Task: estimate the HSE06 result for ErZrBi (P4/nmm, no. 129).
Answer: calculated band-gap energy 0.0 eV

Q: What does HSE06+D3 give for KTaI6 (C2/m)?
A: The calculated band-gap energy is 1.8 eV.

Task: estimate the PBEsol+SOC result for LaNiO2 (P4/mmm) (+2.4% uniaxial strain along [001]).
Answer: calculated band-gap energy 0.0 eV

Q: What does rVV10 give for C₄H₆N₂Se₄ (P1̄, no. 2) (at 1 gigapascals)?
A: The calculated band-gap energy is 0.6 eV.

Task: estimate the r2SCAN result for GeSn₁₁ (P31m, no. 157).
Answer: calculated band-gap energy 0.0 eV

Q: What does MS1 give for PuSn₂ (Cmmm, no. 65)?
A: The calculated band-gap energy is 0.0 eV.

Task: estimate the HSE06 result for Al₃GaBP₅ (Cm, no. 8) (-2% uniaxial strain parallel to [001]).
Answer: calculated band-gap energy 1.7 eV

Task: estimate the AK13 result for C₂N₂Se₂ (P2₁2₁2₁, no. 19).
Answer: calculated band-gap energy 2.7 eV

Q: What does M06 give for Cs₄Au₂AsP (Amm2, no. 38) (-1.6% uniaxial strain parallel to [100])?
A: The calculated band-gap energy is 2.1 eV.

Task: estimate the TPSSh result for BTe₃O₃F₁₅ (P6₃/m, no. 176) (biaxially strained by -1.5% in the (0001) plane).
Answer: calculated band-gap energy 5.8 eV

Q: What does HSE06 give for RuCoNi₂Si₈ (R3̄m, no. 166) (at 6 gigapascals)?
A: The calculated band-gap energy is 0.0 eV.

Q: What does PBEsol give for ordered ZnS₀.₅Se₀.₅ (Cm, no. 8)?
A: The calculated band-gap energy is 1.4 eV.

Q: What does OFR2 give for Sc3Sb2Te (P-3m1)?
A: The calculated band-gap energy is 0.0 eV.

Q: What does HSE12s give for Sr₂UMgO₆ (Fm3̄m, no. 225)?
A: The calculated band-gap energy is 4.6 eV.

Q: What does PBEsol give for ordered Mg₀.₂Hg₀.₈S (P6₃mc, no. 186)?
A: The calculated band-gap energy is 0.0 eV.

Task: estimate the evGW0@r2SCAN result for SnS2O8 (C2/m) (at 2 GPa).
Answer: calculated band-gap energy 6.4 eV

Task: estimate the M06-SX result for PbHg₅Se₆ (C2/m, no. 12).
Answer: calculated band-gap energy 0.0 eV

Q: What does vdW-DF2 give for ZnN₆ (C2, no. 5) (at 4 gigapascals)?
A: The calculated band-gap energy is 2.9 eV.

Q: What does rev-vdW-DF2 give for Sb4S2Se3Te (Pm)?
A: The calculated band-gap energy is 0.2 eV.

Q: What does HSE06 give for Mg₂VO₃ (Immm, no. 71) (+1% uniaxial strain parallel to [010])?
A: The calculated band-gap energy is 3.2 eV.

Task: estimate the TPSSh result for Fr₂KInCl₆ (Fm3̄m, no. 225).
Answer: calculated band-gap energy 4.8 eV

Task: estimate the r2SCANh result for SrSbAsO₆ (P3̄1m, no. 162).
Answer: calculated band-gap energy 4.4 eV

Q: What does MS-PBEl give for CdNi₅ (P6̄2m, no. 189)?
A: The calculated band-gap energy is 0.0 eV.

Q: What does HSE12s give for Ba₃Mg₆Pt₃Ag₂Au (Fmm2, no. 42) (biaxially strained by -1.5% in the (010) plane)?
A: The calculated band-gap energy is 0.0 eV.